r2SCAN+rVV10 gives C22H18CuEr2N2O18 (P-1) a magnetic moment at the nitrogen sites with 4f moments omitted of 0.05 μB and a magnetic moment at the copper sites with 4f moments omitted of 0.67 μB.